First-principles data

Compound, Symmetry, Case, Method, Result
CdBrI, -, "sheet, -0.8% biaxial strain in its plane", PBEsol, lowest optical phonon at the zone centre (negative if imaginary) 61.71 cm⁻¹
tetragonal CaMgNH, I41md, -, PET-OMAD-S+D3(BJ) (machine-learned potential), lowest optical phonon at the zone centre (negative if imaginary) 144.4 cm⁻¹
wurtzite gallium nitride, -, "ε = +1.5% along [11-20], all other strain components zero", Tersoff (force field), lowest optical phonon at the zone centre (negative if imaginary) 152.8 cm⁻¹
rhombohedral Sn2Si3CGe4, R3m, -, GFN1-xTB (tight binding), lowest optical phonon at the zone centre (negative if imaginary) -166.0 cm⁻¹
trigonal SnPtS4, P3m1, (0001)-plane biaxial strain: +1.6%, r2SCAN+D3(BJ), lowest optical phonon at the zone centre (negative if imaginary) 27.38 cm⁻¹; mean electronic relative permittivity 9.428; long-wavelength refractive index (mean over directions) 3.071
Cs4I3Br, Im-3m, at 3 GPa, PBE, lowest optical phonon at the zone centre (negative if imaginary) 34.51 cm⁻¹; mean electronic relative permittivity 3.559; long-wavelength refractive index (mean over directions) 1.887; birefringence (extraordinary less ordinary index) 0.000
tetragonal W3MoO12, P4, (001)-plane biaxial strain: -1.5%, MACE-MPA-0 (machine-learned potential), lowest optical phonon at the zone centre (negative if imaginary) -49.67 cm⁻¹
hexagonal Nb4C3Hf, P63/mmc, -, PET-OMat-S (machine-learned potential), lowest optical phonon at the zone centre (negative if imaginary) 23.33 cm⁻¹
trigonal WMoS3Se, P3m1, -, r2SCAN+D3(BJ)-ATM, lowest optical phonon at the zone centre (negative if imaginary) 24.68 cm⁻¹; mean electronic relative permittivity 11.42; long-wavelength refractive index (mean over directions) 3.380
L10 TiGa, -, -, PBE, lowest optical phonon at the zone centre (negative if imaginary) 190.9 cm⁻¹
orthorhombic TiSi2O6, C222, (001)-plane biaxial strain: -0.75%, PBEsol, lowest optical phonon at the zone centre (negative if imaginary) -65.66 cm⁻¹; mean electronic relative permittivity 2.768; long-wavelength refractive index (mean over directions) 1.664
MoSnSi, P3212, -1% biaxial strain in the (0001) plane, r2SCAN+D3(BJ), lowest optical phonon at the zone centre (negative if imaginary) 111.7 cm⁻¹